formula & case & functional & remark & result \\
\hline
p(2×2)-reconstructed Si(100) (initially bare, buckled dimers) after an uptake of 13.5 F atoms nm⁻² & one impact of a neutral 35 eV Ar atom, normal incidence, b(F) = 0.72 Å and b(Si) = 1.81 Å, with F 1.0 Å above and Si 0.2 Å below the top, T_s = 0 K & r2SCAN molecular dynamics & one trajectory, not a mean & maximum depth d_max of Ar below the topmost host atom (negative above it) -0.47 angstrom; r_min(projectile–F) over the trajectory 1.49 angstrom; r_min(projectile–Si) over the trajectory 2.59 angstrom; largest recoil energy imparted to any one silicon atom of the target 12.80 eV; largest recoil energy imparted to any one fluorine atom of the target 6.67 eV \\
bare MgO(100) & one impact of a neutral 15 eV Ar atom, incident along the normal, on a line that passes 1.09 Å from O at the top and 1.11 Å from Mg at the top, slab at 0 K & r2SCAN molecular dynamics & one trajectory, not a mean & maximum depth d_max of Ar below the topmost host atom (negative above it) -0.85 angstrom; r_min(projectile–Mg) over the trajectory 1.78 angstrom; r_min(projectile–O) over the trajectory 1.93 angstrom \\